GGA-PBE gives ordered PbS₀.₅Se₀.₅ (R3̄m) an atomic volume of 28.5 Å^3/atom.